Computed values

According to r2SCAN, La1 O1 Sb1 Se2 in P2/c has a ΔE_f of -1.9 eV/atom.

According to r2SCAN+U, B2 Co1 O4 in Pc has a ΔE_f of -2.3 eV/atom.